DFT results

Calculations on FeO6Sn2Zn (space group #1) with r2SCAN+U yield a calculated density of 6.51 g/cm³ and a formation energy with respect to competing phases of 42 meV per atom. Calculations on sillenite-type AlBi12O20 with r2SCAN+rVV10 yield a calculated density of 9.40 g/cm³, a formation energy with respect to competing phases of 27 meV per atom, a crystal binding energy relative to isolated atoms of 4.23 eV/atom and a DOS at E_F of 0.37 per eV per atom. Calculations on AgHg2AlSe4 (space group I-42m) with r2SCAN+rVV10 yield a calculated density of 6.66 g/cm³, a formation energy with respect to competing phases of 17 meV per atom and a crystal binding energy relative to isolated atoms of 2.85 eV/atom. Calculations on AsIn4Te3 (space group #139) with r2SCAN+rVV10 yield a calculated density of 6.85 g/cm³, a formation energy with respect to competing phases of 92 meV per atom, a crystal binding energy relative to isolated atoms of 2.97 eV/atom and a DOS at E_F of 0.32 per eV per atom. Calculations on CdInSbTe (space group #160) with r2SCAN+rVV10 yield a calculated density of 5.70 g/cm³, a formation energy with respect to competing phases of 17 meV per atom and a crystal binding energy relative to isolated atoms of 2.66 eV/atom. With r²SCAN, we obtain for NbSnTi2 (space group #63) a calculated density of 7.09 g/cm³, a formation energy with respect to competing phases of -52 meV per atom, a crystal binding energy relative to isolated atoms of 5.10 eV/atom and a DOS at E_F of 0.88 per eV per atom. Calculations on CSc3Si (space group #221) with r²SCAN yield a calculated density of 3.37 g/cm³, a formation energy with respect to competing phases of -44 meV per atom, a crystal binding energy relative to isolated atoms of 5.65 eV/atom and a DOS at E_F of 0.47 per eV per atom. With GGA-PBEsol, we obtain for Ag3InZn (space group #198) a calculated density of 9.71 g/cm³, a formation energy with respect to competing phases of 64 meV per atom and a DOS at E_F of 0.28 per eV per atom. With DFT-LDA, we obtain for LiMgVO4 (space group Cmcm) a calculated density of 3.38 g/cm³ and a formation energy with respect to competing phases of -7 meV per atom. With r²SCAN, we obtain for S2Sc3Te2 (space group #12) a calculated density of 4.52 g/cm³, a formation energy with respect to competing phases of 51 meV per atom, a crystal binding energy relative to isolated atoms of 5.00 eV/atom and a DOS at E_F of 0.30 per eV per atom. Calculations on SSb2Se2 (space group #166) with r²SCAN yield a calculated density of 5.29 g/cm³, a formation energy with respect to competing phases of 31 meV per atom and a crystal binding energy relative to isolated atoms of 2.88 eV/atom. Calculations on Li8CaCd4 (space group I4/mmm) with r²SCAN yield a calculated density of 3.32 g/cm³, a formation energy with respect to competing phases of 25 meV per atom, a crystal binding energy relative to isolated atoms of 1.65 eV/atom and a DOS at E_F of 0.44 per eV per atom. With r2SCAN+rVV10, we obtain for HgOZr3 (space group #63) a calculated density of 9.08 g/cm³, a formation energy with respect to competing phases of 6 meV per atom, a crystal binding energy relative to isolated atoms of 5.62 eV/atom and a DOS at E_F of 0.53 per eV per atom. Calculations on BeS4Zn3 (space group #121) with r²SCAN yield a calculated density of 3.81 g/cm³, a formation energy with respect to competing phases of 11 meV per atom and a crystal binding energy relative to isolated atoms of 3.52 eV/atom. Calculations on HNaO8P2Ti (space group #7) with r2SCAN+U yield a calculated density of 2.98 g/cm³. Calculations on AlTe (space group #160) with r2SCAN+D4 yield a calculated density of 4.06 g/cm³ and a formation energy with respect to competing phases of 3 meV per atom. In the lab, ZrO2 (phase not stated) shows a density of 5.8 g/cm³ (ceramic, 298 K) and a cohesive energy of 7.573 eV per atom (heats of formation). Calculations on ZrO2 (space group Pca21) with r²SCAN yield a calculated density of 5.99 g/cm³, a formation energy with respect to competing phases of 17 meV per atom and a crystal binding energy relative to isolated atoms of 7.52 eV/atom. Experimentally, CoPt (phase not stated) has a density of 15.7 g/cm³ (X-ray density). With r²SCAN, we obtain for L10 CoPt (space group #123) a calculated density of 15.79 g/cm³, a formation energy with respect to competing phases of 3 meV per atom, a crystal binding energy relative to isolated atoms of 5.34 eV/atom and a DOS at E_F of 0.70 per eV per atom. With r2SCAN+rVV10, we obtain for Bi2In2Sr (space group #194) a calculated density of 6.86 g/cm³, a formation energy with respect to competing phases of -16 meV per atom, a crystal binding energy relative to isolated atoms of 2.93 eV/atom and a DOS at E_F of 0.03 per eV per atom. With r²SCAN, we obtain for AuNb (space group #67) a calculated density of 13.63 g/cm³, a formation energy with respect to competing phases of 41 meV per atom, a crystal binding energy relative to isolated atoms of 5.07 eV/atom and a DOS at E_F of 0.63 per eV per atom. Calculations on LiSe2TlZn (space group #156) with r²SCAN yield a calculated density of 6.01 g/cm³. With r2SCAN+rVV10, we obtain for Ba4Mg (space group #139) a calculated density of 3.46 g/cm³, a formation energy with respect to competing phases of 4 meV per atom, a crystal binding energy relative to isolated atoms of 2.17 eV/atom and a DOS at E_F of 0.79 per eV per atom. With r²SCAN, we obtain for CoNi3Si8 (space group #221) a calculated density of 4.98 g/cm³, a formation energy with respect to competing phases of -18 meV per atom, a crystal binding energy relative to isolated atoms of 5.07 eV/atom and a DOS at E_F of 0.14 per eV per atom. When K2S3 (Cmc21) is measured, the density is 2.14 g/cm³. Calculations on K2S3 (space group #36) with r2SCAN+rVV10 yield a calculated density of 2.20 g/cm³, a formation energy with respect to competing phases of -35 meV per atom and a crystal binding energy relative to isolated atoms of 3.19 eV/atom.